Compound  Space group  Method  net magnetic moment μ [Bohr magnetons per atom]
RuFeTi$_{2}$  No. 225  r²SCAN  0.00